First-principles data

hexagonal MgGdGa (space group P-62m), (10-10)-oriented surface, 18.8 Å film / PBEsol / surface energy: 1.3 J/m2
monoclinic H16As3PF4 (space group Cm) / PBE+D3(BJ) / volume: 25 Å³/atom
SnSiO4 (space group Pmn21), (100) surface, 5.9 Å film / r2SCAN / mean distance to the nearest neighbour: 1.760 Å / distance between the film's outermost nuclei: 5.968 Å / shortest distance between two atoms: 1.630 Å
CsAlBr4 (space group Pnma), (100) surface, 12.6 Å film / PBEsol / electron affinity: 2.2 eV
LiBiO3 (space group R-3c) / PBE0@PBE / calculated band gap: 2.4 eV [measured: LiBiO3 (Pccn): band gap 1.63 eV]
MgZnO2 (space group P4/mmm) / r2SCAN / density: 5.305 g/cm³ / mean distance to the nearest neighbour: 2.117 Å / mean distance from Zn to its 6 nearest neighbours: 2.120 Å / mean distance from Mg to its 6 nearest neighbours: 2.120 Å
RuCoNiAl (space group F-43m), neutral Ni-on-Co antisite, 32-atom cell, from the pure elements / MS2 (remark: doubtful: it includes the strain energy of another functional's geometry) / formation energy: -0.3 eV
rhombohedral ordered Zn0.5Hg0.5Se0.5Te0.5 (space group R3m), (11-20)-oriented surface, 4.3 Å film / PBEsol+D3 / ionization potential: 5.4 eV